- Rb4BeAs2 (R-3m): SevenNet-l3i5 (machine-learned potential) VRH shear modulus G 4.74 GPa, Hill-averaged Young's modulus 12.68 GPa, C11 21.98 GPa, C12 11.40 GPa, C13 5.60 GPa, C33 27.59 GPa
- Hf2Zr3Rh (R-3m): SevenNet-l3i5 (machine-learned potential) VRH shear modulus G 19.83 GPa, Hill-averaged Young's modulus 56.24 GPa, C11 136.1 GPa, C12 94.35 GPa, C13 102.9 GPa, C33 172.3 GPa
- scandium oxysulfide (C2/c): SevenNet-l3i5 (machine-learned potential) VRH shear modulus G 43.84 GPa, Hill-averaged Young's modulus 117.2 GPa, Voigt-Reuss-Hill Poisson ratio ν_VRH 0.337, polycrystalline longitudinal sound velocity 7.028 km s⁻¹, polycrystalline transverse sound velocity 3.485 km s⁻¹, θD^el 481.3 K
- ZrAuPb (P-6m2): PET-OMAD-S (machine-learned potential) VRH shear modulus G 29.59 GPa, Hill-averaged Young's modulus 81.06 GPa, C11 163.0 GPa, C12 117.8 GPa, C13 74.91 GPa, C33 112.8 GPa